Compound  Space group  Case  Method  Result
orthorhombic Ag$_2$Te$_2$O$_7$  #74  biaxially strained by +0.75% in the (001) plane  DFT-r2SCAN  longest distance from Ag to its first shell of neighbours 2.782 Å; strain normal to the (001) plane -0.807 %
CuAgC4N6  Amm2  -1% biaxial strain in the (001) plane  DFT-r2SCAN  longest distance from Ag to its first shell of neighbours 2.043 Å
Ag2HgGeSOTe2  P1  -  DFT-PBEsol  longest distance from Ag to its first shell of neighbours 2.962 Å
monoclinic intermetallic AuAg$_4$CuSn$_4$  #6  biaxially strained by -0.5% in the (100) plane  DFT-PBEsol  longest distance from Ag to its first shell of neighbours 3.497 Å; strain normal to the (100) plane 0.895 %
orthorhombic silver thioarsenate (Ag$_3$AsS$_4$)  #31  biaxially strained by +2% in the (100) plane  DFT-HSE06  longest distance from Ag to its first shell of neighbours 2.617 Å; strain normal to the (100) plane -2.158 %
monoclinic ordered Ag$_2$CdSn$_{0.5}$Ge$_{0.5}$S$_4$  #6  at p = 1.5 GPa  DFT-r2SCAN  longest distance from Ag to its first shell of neighbours 2.558 Å; change in volume -2.464 %
orthorhombic intermetallic Mn$_4$Pt$_2$CuAg  #21  -  DFT-PBEsol  longest distance from Ag to its first shell of neighbours 2.724 Å
orthorhombic Au$_2$CuAgIn$_4$Te$_8$  #38  biaxially strained by +3% in the (001) plane  DFT-r2SCAN  longest distance from Ag to its first shell of neighbours 2.774 Å; strain normal to the (001) plane -4.098 %
monoclinic intermetallic Ag$_4$Sn  #12  biaxially strained by +1.2% in the (100) plane  DFT-r2SCAN  longest distance from Ag to its first shell of neighbours 3.021 Å; strain normal to the (100) plane -1.679 %
orthorhombic Ag$_2$PdO$_2$ (silver palladium oxide)  #71  biaxially strained by +2% in the (010) plane  DFT-r2SCAN  longest distance from Ag to its first shell of neighbours 2.246 Å; strain normal to the (010) plane -1.491 %
monoclinic Ag$_3$HfF$_7$ (silver hafnium fluoride)  #8  +2.4% axial strain in the [100] direction  DFT-r2SCAN  longest distance from Ag to its first shell of neighbours 3.005 Å; mean transverse strain -1.126 %
orthorhombic silver tricyanomethanide (AgC$_4$N$_3$)  #46  -  r²SCAN+D3(BJ)  longest distance from Ag to its first shell of neighbours 2.229 Å